hexagonal-diamond germanium (P6₃/mmc, No. 194) (started as lonsdaleite) was studied in GGA-PBEsol, where its ΔE vs. the cubic diamond phase equals 17.57 meV atom⁻¹.